Formula; Space group; Case; Theory; Result
Ca2Ni4PAs3; P-4m2; S substituting for P, 1 in 4; PET-OMat-S (machine-learned potential); substitution energy 0.2 eV
Zr2NiP2; P63/mmc; (10-10) surface, 13.0 Å film; PBEsol; electronic density of states near the Fermi level (within about 0.2 eV) 0.356 states/eV per atom